First-principles data

According to SevenNet-l3i5 (machine-learned potential), Al1 Nb3 Pt1 W3 in R3 has a volume per atom of 16.7 Å³ per atom.
According to DFT (LDA), Co1 Mo1 Nb1 Ru1 in Pmmm has a lowest zone-center optical phonon frequency (negative if imaginary) of 101.3 1/cm.
According to PET-OMat-S (machine-learned potential), Ge1 Pb2 in P-3m1 has a stiffness matrix element C44 of 12.05 GPa.
At the DFT-PBE level, tetragonal GeS2 in I-42d (remark: without LO-TO splitting) shows a highest-frequency Γ mode without LO–TO splitting of 385 1/cm.
According to SevenNet-0 (machine-learned potential), AgAu3O8 in Amm2 (remark: doubtful: it includes the strain energy of another functional's geometry) has a formation energy from the elements of 0.28 eV atom⁻¹.
According to PBE+D3(BJ), Ag2In3 in P-3m1 (remark: without LO-TO splitting) has a highest-frequency Γ mode without LO–TO splitting of 136 1/cm.
At the MS2 level, Al2 Co1 Ru1 in I4/mmm shows a volume per atom of 12.3 Å³ per atom.
According to MACE-MPA-0 (machine-learned potential), Zn2GaSi in Fm-3m (at 8 GPa) has a volume per atom of 15.1 Å³ per atom.
At the DFT-PBEsol level, Ge1 N8 Si3 Sn2 in Pm (+1% biaxial strain in the (001) plane, other dimensions held) shows a theoretical lowest direct band-gap energy E_dir of 1.902 eV.
At the vdW-DF-cx level, Ge1 Pt2 in Pnma (on the lattice of Ni2Ge) shows a DOS near E_F (about ±0.4 eV) of 0.310 states/eV per atom.
At the DFT-PBE level, C5 Ta4 Zr1 in C2/m (-1.2% biaxial strain in the (001) plane) shows a maximum first-shell bond length around zirconium of 2.302 Å and a lattice strain Δd/d_0 of the (001) planes of 0.635 %.
At the DFT (r2SCAN) level, Cd3 S1 Se1 Te1 in P3m1 shows a lowest zone-center optical phonon frequency (negative if imaginary) of 27.00 1/cm.